PbCl2-type ThO2; r²SCAN; net magnetization 0.00 Bohr magnetons per atom
L10 CoNi (P4/mmm); phonons alone in PBEsol, with the spins held in order, at 300 K; electron-phonon resistivity ρe-ph at room temperature 1.89 micro-ohm cm; phonon-limited electron mean free path at room temperature 68.6 nm; vs measured: CoNi (Fm-3m): resistivity = 24 μΩ cm (298 K)
hexagonal K1 S2 Zr1 (No. 194); PBE; signed spin polarisation of the current (majority +, minority −) 18 %
rhombohedral Bi1 Pb3 Sc1 Th3 (No. 160); isotropic Eliashberg theory in r²SCAN; Tc obtained from the isotropic Eliashberg equations with the r²SCAN functional 0.0 K
tetragonal Al1 F4 Li1 (No. 123); HSE06; calculated min. direct gap 8.50 eV
rhombohedral B3 P1 S2 (No. 160); r²SCAN+rVV10; volumetric mass density 2.71 g/cm^3; energy relative to competing phases 46 meV atom⁻¹; energy of cohesion 5.21 eV atom⁻¹
hexagonal Ir3 P2 Sc3 Si1 (No. 189); r²SCAN; volumetric mass density 9.72 g/cm^3; energy of cohesion 6.34 eV atom⁻¹; Fermi-level density of states 0.347 per eV per atom
cubic La4 N3 (No. 221); anisotropic Eliashberg theory in PBEsol; superconducting critical temperature Tc (anisotropic Migdal–Eliashberg) 4.1 K